Calculated properties

We ran optB88-vdW//rev-vdW-DF2 on the reaction MoI₄* + Si* → MoI₃* + SiI* on Mo/Si-terminated tetragonal MoSi₂(110) (remark: the same calculation in rev-vdW-DF2 missed its lab check) and found that its reaction barrier referenced to the separately adsorbed reactants is 1.17 eV. We ran RPBE//rev-vdW-DF2 on IrF₆* + Si* -> IrF₅* + SiF* on Ir (100) (remark: the path may rise further; only an estimate, as no saddle converged) and found that its reaction barrier referenced to the separately adsorbed reactants is 0.17 eV. When the surface step Ta(CH₃)₃Cl₂* + H* → Ta(CH₃)₂Cl₂* + CH₄* on the Si-terminated TaSi₂(101̄2) surface carrying 13.8 preadsorbed H per nm² (1.53 nm² cell) is calculated with r2SCAN+rVV10//rev-vdW-DF2 (remark: the same calculation in rev-vdW-DF2 missed its lab check on clean surfaces' barriers; the surface itself rearranges; the layer rearranges into a higher form than its reference, and a lower one may exist), the reaction barrier referenced to the separately adsorbed reactants is 1.24 eV. We ran rev-vdW-DF2 on the reaction Al(CH₃)₂Cl* + RuCl₂(CO)₃* → Al(CH₃)₂Cl₂* + RuCl(CO)₃* on the Al/Ru-terminated RuAl(110) surface (remark: this method missed its lab check; a lower minimum lies just before the saddle; only an estimate, as no saddle converged; further bonds break past the saddle; the top lies below the separated reactants or products) and found that its reaction barrier referenced to the separately adsorbed reactants is -0.12 eV. We ran optB88-vdW//rev-vdW-DF2 on the reaction Ru(acac)2(CO)2* + O* → Ru(CH3C(O)CHC(CH2)O)(acac)(CO)2* + OH* on Ru(10-15) precovered with 5.9 O per nm² (1.69 nm² cell, acac: acetylacetonate) (remark: the same calculation in rev-vdW-DF2 missed its lab check on clean surfaces' barriers; the layer rearranges into a higher form than its reference, and a lower one may exist; the search may have missed a lower arrangement of the layer) and found that its reaction barrier referenced to the separately adsorbed reactants is 1.49 eV. When the reaction of adsorbed NH₂ with adsorbed oxygen to form adsorbed NH and adsorbed OH on Al/Cu-terminated η2-CuAl(001), with cell axes ordered b < c < a is calculated with optB88-vdW//rev-vdW-DF2 (remark: the same calculation in rev-vdW-DF2 missed its lab check), the reaction barrier referenced to the separately adsorbed reactants is 1.17 eV. When the reaction H₂O* + I* → HI* + OH* on Si-terminated Mo₅Si₃(110) is calculated with RPBE//rev-vdW-DF2, the reaction barrier referenced to the separately adsorbed reactants is 1.07 eV. When the reaction H2* + Cl* → HCl* + H* on Si-terminated HfSi(210) (axes b < c < a) is calculated with rev-vdW-DF2 (remark: this method missed its lab check; freeing the products takes more than this barrier; a reactant or product has no intact minimum), the reaction barrier referenced to the separately adsorbed reactants is 1.49 eV. When the reaction Pt(CH3)3(Cp)* + O* → Pt(CH2)(CH3)2(Cp)* + OH* on Pt(111) is calculated with r2SCAN+rVV10//rev-vdW-DF2 (remark: the same calculation in rev-vdW-DF2 missed its lab check), the reaction barrier referenced to the separately adsorbed reactants is 1.52 eV. We ran r2SCAN+rVV10//rev-vdW-DF2 on the surface step MoF₅* + H* → MoF₄* + HF* on the Si-terminated Mo₃Si(110) surface carrying 14.8 preadsorbed H per nm² (1.35 nm² cell) (remark: the same calculation in rev-vdW-DF2 missed its lab check on clean surfaces' barriers; the layer rearranges into a higher form than its reference, and a lower one may exist; it may split as it lands; only an estimate, as no saddle converged) and found that its reaction barrier referenced to the separately adsorbed reactants is 2.12 eV. We ran optB88-vdW//rev-vdW-DF2 on the step MoO₂Cl₂* + Al* → MoO₂Cl* + AlCl* on Mo(110) with a preadsorbed Al coverage of 14.3 nm⁻² (1.12 nm² cell) (remark: the same calculation in rev-vdW-DF2 missed its lab check on clean surfaces' barriers; it may split as it lands; the barrier may be too low, as DFT didn't follow the whole path) and found that its reaction barrier referenced to the separately adsorbed reactants is 0.51 eV. We ran RPBE//rev-vdW-DF2 on the reaction N2H4* + Br* → NH2NH* + HBr* on Hf/N-terminated HfN(100) (remark: freeing the products takes more than this barrier; the path's real top is probably higher; probably too high; only an estimate, as no saddle converged; a reactant or product has no intact minimum) and found that its reaction barrier referenced to the separately adsorbed reactants is 1.76 eV.